When Fe2Co intermetallic (P-3m1, No. 164) (+1.2% biaxial strain in the (0001) plane) is calculated with HSE06, the N(E) within ~0.2 eV of EF is 0.317 states/eV per atom, the spin polarisation of the electronic states near the Fermi level is -31.94 % and the maximum atom-resolved spin moment is 3.015 Bohr magnetons.
When hcp Fe (+3.6% shear strain between [11-20] and [1-100]) is calculated with r2SCAN+rVV10, the N(E) within ~0.2 eV of EF is 1.160 states/eV per atom, the average band velocity magnitude at EF is 3.714 10⁵ m/s, the E(ε) − E(0) is 8.157 meV/atom and the τ is 7.274 GPa.